First-principles data

r²SCAN gives rock salt MgO a Mg RMS displacement per axis at 0 K of 0.047 angstrom and an O RMS displacement per axis at 0 K of 0.050 angstrom.
r²SCAN predicts that monoclinic Al₂S₃ [Cc, No. 9] has an Al RMS displacement per axis at 0 K of 0.053 angstrom and a S RMS displacement per axis at 0 K of 0.054 angstrom.
r2SCAN+U gives trigonal MgMnTeO₆ [P-31c, No. 163] a Mg RMS displacement per axis at 0 K of 0.054 angstrom, a Mn RMS displacement per axis at 0 K of 0.034 angstrom, a Te RMS displacement per axis at 0 K of 0.028 angstrom and an O RMS displacement per axis at 0 K of 0.051 angstrom.
r2SCAN+U predicts that tetragonal GaZrMoO₆ [P4₂nm, No. 102] has a Ga RMS displacement per axis at 0 K of 0.037 angstrom, a Zr RMS displacement per axis at 0 K of 0.036 angstrom, a Mo RMS displacement per axis at 0 K of 0.031 angstrom and an O RMS displacement per axis at 0 K of 0.054 angstrom.